## Co2Pt3Ni4 (C2/m), Mn substituting for Pt (next to 3 Co, 7 Ni and 2 Pt), 1 in 12
GGA-PBEsol results
near-Fermi-level density of states (DOS, window half-width ≈ 0.4 eV): 1.229 states/eV per atom
spin polarization ratio near the Fermi energy: -46.06 %
net magnetic moment of the simulation cell (spin only): 32.32 μB
maximum spin magnetic moment on a single atom: 3.198 μB

## hafnium titanium aluminum carbide (HfTi5AlC3) (R3m, No. 160), Hf-site Nb (Nb(Hf)), 1/4 substitution
rev-vdW-DF2 results
near-Fermi-level density of states (DOS, window half-width ≈ 0.4 eV): 0.520 states/eV per atom

## Sn2Ge3C (Cm), neutral C vacancy, 30-atom cell
HSE results
near-Fermi-level density of states (DOS, window half-width ≈ 0.4 eV): 0.203 states/eV per atom

## Ta4W3 (I4/mmm), neutral W vacancy (next to 4 Ta and 4 W), 35-atom cell
BEEF-vdW results
near-Fermi-level density of states (DOS, window half-width ≈ 0.4 eV): 0.923 states/eV per atom

## Hf-V-Mo compound Hf3V8Mo (Cm, No. 8), neutral Hf vacancy (Vac(Hf)) (next to 3 Hf, 1 Mo and 12 V), 36-atom simulation cell
optB88-vdW results
near-Fermi-level density of states (DOS, window half-width ≈ 0.4 eV): 1.381 states/eV per atom

## Pd-Au-Al compound Pd5AuAl6 (P2/m, No. 10)
r²SCAN results
near-Fermi-level density of states (DOS, window half-width ≈ 0.4 eV): 0.257 states/eV per atom

## InAuNiSn (P3m1)
optPBE-vdW results
near-Fermi-level density of states (DOS, window half-width ≈ 0.4 eV): 0.463 states/eV per atom

## Nb-V-Pt compound Nb6VPt (I4/mmm, No. 139), neutral vanadium on the Nb site (next to 12 Nb, 1 Pt and 1 V), 32-atom simulation cell
HSE results
near-Fermi-level density of states (DOS, window half-width ≈ 0.4 eV): 0.692 states/eV per atom

## Pd-Au-Cu-Sn compound PdAu3Cu3Sn5 (Cm, No. 8), neutral Sn vacancy (V(Sn)) (site 1 of 5), 36-atom simulation cell
r²SCAN results
remark: doubtful: a label or description may not fit the structure that was computed
near-Fermi-level density of states (DOS, window half-width ≈ 0.4 eV): 0.399 states/eV per atom

## titanium(II) telluride (Pnma, No. 62)
HSE results
near-Fermi-level density of states (DOS, window half-width ≈ 0.4 eV): 0.446 states/eV per atom

## WTa3STe7 (Cm, No. 8)
MS-PBEl results
remark: doubtful: the cell's symmetry or starting geometry may have kept it from a lower structure
near-Fermi-level density of states (DOS, window half-width ≈ 0.4 eV): 0.609 states/eV per atom

## AlGa3N2As2 (P3m1, No. 156), As-site Se (Se(As)) (next to 1 Al and 3 Ga), 1/8 substitution
GGA-PBEsol results
near-Fermi-level density of states (DOS, window half-width ≈ 0.4 eV): 0.127 states/eV per atom